Simulation summary

compound; space group; functional; remark; result
ZrAu2Zn3; P6/mmm, hexagonal; DFT-r2SCAN; -; "bare Drude plasma energy 4.47 eV; minimum unscreened plasma energy over polarizations 3.63 eV; lowest-energy plasmon 9.16 eV; LSPR quality factor −ε′/ε″ (λ = 633 nm) 0.11; solar-weighted absorptance of an optically thick sample 42 %; luminous transmittance T_lum for a 10 nm thin film 27 %"
Mg8AuGa2; C2/m, monoclinic; DFT-r2SCAN; -; D(EF) 0.32 per eV per atom
Pd7CuAs2; I4/mmm, tetragonal; DFT-r2SCAN; -; formation energy -0.28 eV per atom
Ta2Nb5Al; I4/mmm, tetragonal; DFT-r2SCAN; -; calculated band gap with SOC 0.00 eV
Mg4Pd5Sn6; R3m, rhombohedral; DFT-r2SCAN; -; "CIE 1976 lightness 82; a* (CIELAB colour) 3; colour coordinate b* 14; chroma C* 15"
ScHfZr4Si4; P4/m, tetragonal; DFT-r2SCAN; -; D(EF) 0.61 per eV per atom
Li2BiNpSe4; P2/m, monoclinic; DFT-r2SCAN; -; "valence-band effective DOS at 300 K 5.1e+19 cm^-3; E(VB) − E(VB−1) in the spin channel of the valence-band maximum 0.17 eV; energy offset to the valence-band maximum of the other spin channel 1.25 eV"
Ti5Ge; Cmmm; DFT-r2SCAN; metallic, and in good metals electrons carry most of the heat; "electronic thermal conductivity from the Wiedemann–Franz law at 300 K 10 W/(m·K); K/G 2.23; speed of longitudinal sound waves 5.92 km s⁻¹; transverse elastic wave velocity vt 3.14 km s⁻¹; Debye velocity 3.51 km s⁻¹; θ_Debye 410 K; κ_min 1.0 W/(m·K)"
YMg3Ir; P21/m, monoclinic; DFT-r2SCAN; -; "G 17.4 GPa; tensile modulus 47.5 GPa; Poisson ratio (ν) 0.36; mass density 5.36 g cm⁻³; bulk modulus 58.0 GPa; universal elastic anisotropy index 7.9"
CsKGeSe2S; C2/m, monoclinic; r²SCAN+rVV10; -; CBM effective mass 1.20 m_e
KIrS2; R-3m, rhombohedral; DFT-r2SCAN; -; "mn* parallel to the (001) plane 0.37 m_e; c-axis electron effective mass 0.78 m_e"
Tl2CaUSe4; P2/m, monoclinic; r²SCAN+rVV10; -; site-projected magnetic moment of U 2.00 Bohr magnetons
MoF4; Fmmm, orthorhombic; r²SCAN+U+rVV10; -; nearest-neighbour bond length d(Mo–F) 1.88 Å
Ir2TiSn; I4/mmm, tetragonal; DFT-r2SCAN; -; volume per atom 15.7 Å³ per atom
Mn3AlC; Pm-3m; DFT-r2SCAN; -; "volume-normalized absorption cross section of a small nanosphere in water (400–700 nm) 15 μm²/μm³; volume-normalized absorption cross section of a small nanosphere in water (700–1350 nm) 5.0 μm²/μm³"
LaAuZnAs2; P3m1, trigonal; DFT-HSE06; -; calculated band gap with SOC 0.00 eV